Computed values

With BEEF-vdW, we obtain for In4 S2 Se3 (C2/m) a density of states within about 0.2 eV of the Fermi level of 0.275 states/eV per atom.

Calculations on Au2 Cd1 S1 Se1 Sn1 Te2 (Cm) with DFT (PBEsol) yield a density of states within about 0.2 eV of the Fermi level of 0.112 states/eV per atom.